Calculated properties

Task: estimate the SevenNet-l3i5 (machine-learned potential) result for orthorhombic CoCdF5 (Immm) (+3.6% shear strain between [010] and [001]).
Answer: E_strain 0.544 meV/atom and τ_shear 0.333 GPa